We ran LAK on r²SCAN geometries on an O atom (bonded to 2 In, 1 Ga and 1 Zn; 3.78 Å from the defect) at an O vacancy holding one H (charge +1; as H on metal; the missing O was bonded to 2 Ga; nearest metals Ga at 1.8 Å, Ga at 2.4 Å, Zn at 2.7 Å, Ga at 2.9 Å and Zn at 3.0 Å) in amorphous In-Ga-Zn oxide (In:Ga:Zn = 1:4:1) (remark: such values missed their lab check; a learned potential made the glass) and found that its oxygen-17 quadrupolar coupling C_Q is -2.47 MHz.
When an O atom (bonded to 1 Ga and 3 Zn; 4.00 Å from the defect) at interstitial H (charge -1; as H on metal; nearest metals Zn at 1.7 Å, Zn at 1.7 Å, Zn at 2.2 Å, Zn at 2.8 Å and Zn at 3.4 Å) in amorphous Ga-Zn oxide (Ga:Zn = 1:5) is calculated with r²SCAN (remark: such values missed their lab check; a learned potential made the glass; usually not the lowest form at this charge), the oxygen-17 quadrupolar coupling C_Q is 1.64 MHz and the quadrupolar asymmetry is 0.89.
We ran LAK on r²SCAN geometries on an O atom (bonded to 1 Ga and 2 Zn; 3.77 Å from the defect) at interstitial H (charge -1; as H on metal; nearest metals Zn at 1.6 Å, Zn at 2.0 Å, Zn at 3.2 Å, Ga at 3.2 Å and Zn at 3.5 Å) in amorphous gallium zinc oxide with an atomic Ga:Zn ratio of 1:1 (remark: such values missed their lab check; a learned potential made the glass; usually not the lowest form at this charge) and found that its oxygen-17 quadrupolar coupling C_Q is 4.08 MHz.
We ran HSE06 on r²SCAN geometries on an O atom (bonded to 1 In and 2 Ga; 3.82 Å from the defect) at an O vacancy holding one H (charge -1; as H on metal; the missing O was bonded to 1 In, 1 Ga and 1 Zn; nearest metals Zn at 1.7 Å, Ga at 1.9 Å, In at 2.6 Å, Ga at 3.0 Å and Ga at 3.4 Å) in amorphous In-Ga-Zn-O (In:Ga:Zn = 1:2:1) (remark: such values missed their lab check; a learned potential made the glass; it may ionize in a larger cell; metals trap two of the electrons, and in HSE06 such forms are almost never as stable as charge +1) and found that its oxygen-17 quadrupolar coupling C_Q is 5.95 MHz.
When an O atom (bonded to 2 In and 3 Zn; 3.89 Å from the defect) at interstitial H (charge -1; as a hydroxyl; nearest metals Zn at 2.7 Å, In at 2.7 Å, Zn at 2.8 Å, Zn at 3.1 Å and Zn at 3.1 Å) in amorphous In-Zn oxide (In:Zn = 1:2) is calculated with LAK on r²SCAN geometries (remark: such values missed their lab check; a learned potential made the glass; it may ionize in a larger cell; metals trap two of the electrons, and in HSE06 such forms are almost never as stable as charge +1; includes a lasting rearrangement of the glass), the oxygen-17 quadrupolar coupling C_Q is -2.18 MHz.
When an O atom (bonded to 1 In and 2 Ga; to 2 In and 2 Ga without the defect; 2.75 Å from the defect) at an O vacancy holding one H (charge +1; as H on metal; the missing O was bonded to 2 In and 2 Ga; nearest metals In at 2.1 Å, Ga at 2.2 Å, Ga at 2.4 Å, In at 2.5 Å and Zn at 2.9 Å) in amorphous In-Ga-Zn-O (In:Ga:Zn = 2:3:1) is calculated with LAK on r²SCAN geometries (remark: such values missed their lab check; a learned potential made the glass), the oxygen-17 quadrupolar coupling C_Q is -3.73 MHz.
We ran LAK on r²SCAN geometries on an O atom (bonded to 1 In, 1 Ga and 1 Zn; 2.85 Å from the defect) at an O vacancy with one H 2.6 Å away (charge -1; as H on metal; the missing O was bonded to 2 In and 1 Zn; the metals nearest to the vacant site are In at 1.5 Å, In at 1.9 Å, Zn at 3.3 Å, Zn at 3.4 Å and Zn at 3.5 Å) in InGaZnO4 in a low-density amorphous state at 5.53 g/cm³ (remark: such values missed their lab check; a learned potential made the glass; the structure isn't a minimum in HSE06; metals trap two of the electrons, and in HSE06 such forms are almost never as stable as charge +1) and found that its oxygen-17 quadrupolar coupling C_Q is 4.67 MHz.
When an O atom (bonded to 3 In; 3.42 Å from the defect) at an O vacancy holding one H (charge +1; as H on metal; the missing O was bonded to 3 In and 1 Ga; nearest metals Ga at 1.9 Å, In at 2.3 Å, In at 2.5 Å, In at 2.8 Å and In at 3.5 Å) in amorphous In-Ga-Zn-O (In:Ga:Zn = 10:1:1) is calculated with HSE06 on r²SCAN geometries (remark: such values missed their lab check; a learned potential made the glass), the oxygen-17 quadrupolar coupling C_Q is 5.50 MHz.
We ran HSE06 on r²SCAN geometries on an O atom (bonded to 3 In; to 3 In and 1 Ga without the defect; 3.76 Å from the defect) at an O vacancy (charge +2; the missing O was bonded to 3 In and 1 Ga; nearest metals In at 2.2 Å, In at 2.3 Å, Ga at 2.4 Å, In at 2.5 Å and In at 3.3 Å) in amorphous In-Ga-Zn-O (In:Ga:Zn = 2:1:1) (remark: such values missed their lab check; a learned potential made the glass) and found that its oxygen-17 quadrupolar coupling C_Q is 5.50 MHz.
When an O atom (bonded to 3 In and 1 Zn; 3.86 Å from the defect) at an O vacancy (charge +2; the missing O was bonded to 4 In; nearest metals In at 2.3 Å, In at 2.7 Å, In at 2.7 Å, In at 2.8 Å and In at 3.4 Å) in amorphous indium zinc oxide with an atomic In:Zn ratio of 5:1 is calculated with LAK on r²SCAN geometries (remark: such values missed their lab check; a learned potential made the glass), the oxygen-17 quadrupolar coupling C_Q is 2.38 MHz.
When an O atom (bonded to 2 In and 2 Zn; 3.11 Å from the defect) at an O vacancy with one H 2.6 Å away (charge +1; as H on metal; the missing O was bonded to 1 In and 3 Zn; the metals nearest to the vacant site are Zn at 2.4 Å, Zn at 2.6 Å, Zn at 2.7 Å, In at 2.9 Å and Zn at 3.1 Å) in amorphous indium zinc oxide with an atomic In:Zn ratio of 1:5 is calculated with r²SCAN (remark: such values missed their lab check; a learned potential made the glass; includes a lasting rearrangement of the glass), the oxygen-17 quadrupolar coupling C_Q is 2.31 MHz and the quadrupolar asymmetry is 0.47.
When an O atom (bonded to 3 Ga at 1.82 to 2.11 Å) in amorphous Ga2O3 (defect-free, quenched sample 5) is calculated with r²SCAN with semicore states (remark: such values missed their lab check; a learned potential made the glass), the oxygen-17 quadrupolar coupling C_Q is 4.80 MHz.
When an O atom (bonded to 4 In; 2.40 Å from the defect) at an O vacancy holding two H (charge 0; as two H on metals; the missing O was bonded to 3 In and 1 Ga; nearest metals In at 2.1 Å, Ga at 2.2 Å, In at 2.3 Å, In at 2.4 Å and In at 3.3 Å) in amorphous In-Ga oxide (In:Ga = 3:1) is calculated with r²SCAN (remark: such values missed their lab check; a learned potential made the glass), the oxygen-17 quadrupolar coupling C_Q is 3.72 MHz and the quadrupolar asymmetry is 0.16.
When an O atom (bonded to 3 In and 1 Zn; 2.67 Å from the defect) at an O vacancy holding two H (charge +2; as one H on metal and a hydroxyl; the missing O was bonded to 3 In and 1 Zn; nearest metals In at 2.1 Å, In at 2.1 Å, Zn at 2.5 Å, In at 2.6 Å and Zn at 3.2 Å) in amorphous In-Ga-Zn-O (In:Ga:Zn = 2:1:3) is calculated with HSE06 on r²SCAN geometries (remark: such values missed their lab check; a learned potential made the glass; the sign means little, as η is near 1), the oxygen-17 quadrupolar coupling C_Q is 2.98 MHz.
When an O atom (neighbours Ga at 1.80 Å (which has 4 O), Zn at 1.92 Å (4 O), Zn at 1.94 Å (2 O); 3.05 Å from the defect) at an O vacancy holding one H (charge -1; as H on metal; the missing O was bonded to 1 Ga and 3 Zn; nearest metals Zn at 1.5 Å, Ga at 1.7 Å, Zn at 2.0 Å, Zn at 2.3 Å and Ga at 3.5 Å) in amorphous In-Ga-Zn oxide (In:Ga:Zn = 1:3:6) is calculated with LAK on r²SCAN geometries (remark: such values missed their lab check; a learned potential made the glass; metals trap two of the electrons, and in HSE06 such forms are almost never as stable as charge +1), the oxygen-17 quadrupolar coupling C_Q is 4.25 MHz and the quadrupolar asymmetry is 0.60.
When an O atom (bonded to 1 In and 2 Ga; 2.76 Å from the defect) at an O vacancy holding one H (charge +1; as H on metal; the missing O was bonded to 1 In and 2 Ga; nearest metals Ga at 1.6 Å, In at 2.3 Å, Ga at 2.7 Å, Ga at 2.9 Å and Ga at 3.2 Å) in amorphous indium gallium oxide with an atomic In:Ga ratio of 1:5 is calculated with HSE06 on r²SCAN geometries (remark: such values missed their lab check; a learned potential made the glass; includes a lasting rearrangement of the glass), the oxygen-17 quadrupolar coupling C_Q is -4.92 MHz.